According to ωB97M-V//ωB97X-D3(BJ), the gas-phase ligand exchange TiCl4 + BH3 → TiHCl3 + BH2Cl (remark: not checked against measurements) has a reaction enthalpy at 298 K of 61.4 kJ/mol, a Gibbs energy of reaction at 100 °C and 1 bar of 49.9 kJ/mol, a Gibbs energy of reaction at 200 °C and 1 bar of 46.8 kJ/mol, a Gibbs energy of reaction at 300 °C and 1 bar of 43.8 kJ/mol and a Gibbs energy of reaction at 400 °C and 1 bar of 40.7 kJ/mol. At the PW6B95-D3(BJ)//ωB97X-D3(BJ) level, the vapor-phase ligand metathesis of RuCl2(CO)3 with BH3 giving RuHCl(CO)3 and BH2Cl (remark: not checked against measurements) shows a reaction enthalpy at 298 K of -85.6 kJ/mol. At the r2SCAN-D4//PBE0-D3(BJ) level, the gas-phase reaction Hdmap → CH3CHCHN(CH3)CH3 + H2O (Hdmap: 1-dimethylamino-2-propanol) (remark: not checked against measurements) shows a reaction enthalpy at 298 K of 38.1 kJ/mol. At the ωB97M-V//PBE0-D3(BJ) level, the gas-phase reaction BiF3 + H2O → BiF2(OH) + HF (remark: not checked against measurements) shows a reaction enthalpy at 298 K of 27.5 kJ/mol, a Gibbs energy of reaction at 298 K and 1 bar of 26 kJ/mol, a Gibbs energy of reaction at 500 K and 1 bar of 25 kJ/mol and a Gibbs energy of reaction at 700 K and 1 bar of 24 kJ/mol. At the ωB97M-V//ωB97X-D3(BJ) level, the gas-phase reaction Hf(CH3)2Cp2 + Si(OH)(CH3)(OSiH3)2 → Hf(OSi(CH3)(OSiH3)2)(CH3)Cp2 + CH4 (second reactant: a molecular model of a silanol beside a methyl; surface modeled: a low-k organosilicate) (remark: not checked against measurements) shows a reaction enthalpy at 298 K of -206.7 kJ/mol, a Gibbs energy of reaction at 100 °C and 1 bar of -177.3 kJ/mol, a Gibbs energy of reaction at 200 °C and 1 bar of -168.5 kJ/mol, a Gibbs energy of reaction at 300 °C and 1 bar of -159.3 kJ/mol and a Gibbs energy of reaction at 400 °C and 1 bar of -149.9 kJ/mol. At the PW6B95-D3(BJ)//ωB97X-D3(BJ) level, the gas-phase reaction MoOF4 + SiH(OSiH3)3 → Mo(Si(OSiH3)3)(OH)F4 (second reactant: a molecular model of a hydride; surface modeled: silica) (remark: not checked against measurements; a species has a lower, rearranged form) shows a reaction enthalpy at 298 K of 74.7 kJ/mol. At the PBE0-D3(BJ)//ωB97X-D3(BJ) level, the vapor-phase ligand metathesis of TaF5 with Al(CH3)3 giving Ta(CH3)F4 and Al(CH3)2F (remark: not checked against measurements) shows a reaction enthalpy at 298 K of -35.0 kJ/mol. According to PBE0-D3(BJ), the gas-phase reaction SbH2(iPr) → SbH3 + propene (remark: not checked against measurements) has a reaction enthalpy at 298 K of 99.5 kJ/mol and a reaction entropy at 298 K and 1 bar of 148 J/(mol K). According to RPBE//PBE0-D3(BJ), the gas-phase reaction PhEt → cyclo[C(CH2)CHCHCHCHCH] + CH3 (PhEt: ethylbenzene) has a reaction enthalpy at 298 K of 280.8 kJ/mol. According to ωB97M-V//ωB97X-D3(BJ), the gas-phase reaction Ru(cyclo[CHCHCHCHN])(EtCp) + SiH(NH2)3 → RuH(cyclo[CHCHCHCHN]) + Si(NH2)3(cyclo[C(CH2CH3)CHCHCHCH]) (second reactant: a molecular model of a hydride on nitride; surface modeled: silicon nitride) (remark: not checked against measurements) has a reaction enthalpy at 298 K of 345.4 kJ/mol, a Gibbs energy of reaction at 100 °C and 1 bar of 335.9 kJ/mol, a Gibbs energy of reaction at 200 °C and 1 bar of 333.3 kJ/mol, a Gibbs energy of reaction at 300 °C and 1 bar of 330.6 kJ/mol and a Gibbs energy of reaction at 400 °C and 1 bar of 327.8 kJ/mol. According to CCSD(T)//PBE0-D3(BJ), the gas-phase reaction HfCp2Cl2 + NH3 → HfCp2Cl(NH2) + HCl (remark: not checked against measurements) has a reaction enthalpy at 298 K of 90.5 kJ/mol. According to PW6B95-D3(BJ)//ωB97X-D3(BJ), Ni(CO)3 + SiH4 → NiH(SiH3)(CO)3 (gas phase, oxidative addition) (remark: the same calculation in ωB97M-V missed its lab check on transition metals' reaction enthalpies; a species has a lower, rearranged form) has a reaction enthalpy at 298 K of 33.1 kJ/mol.